| compound | symmetry | system | theory | result |
|---|---|---|---|---|
| chalcopyrite zinc tin arsenide | - | (001) surface plane | r2SCAN | surface energy 0.7 J/m^2 |
| Ba16 Ce1 Hf7 O32 | P4/mmm | - | PBE0 | E_form -3.2 eV/atom |
| Ag2HgSI2 | Cmc21 | start: HSE06 | G0W0@HSE06 | minimum direct G0W0 band gap (HSE06 starting point) 2.93 eV; difference between the lowest direct and fundamental band gaps (E_dir − E_g) from G₀W₀ on top of HSE06 0.00 eV |
| Ge3 Si1 Ti2 | C222₁ | As in dilute solid solution | r2SCAN | E_sol(As) -0.48 eV; solution enthalpy ΔH_sol of As at the solid solubility limit 0.32 eV; As impurity relaxation volume Ω_rel 2.6 Å^3; change in heat of solution ΔH_sol on going from the elemental reference to saturation 0.80 eV |